K1 S4 Sn1 Y1 [P2₁]
functional: HSEsol
calculated band gap: 3.3 eV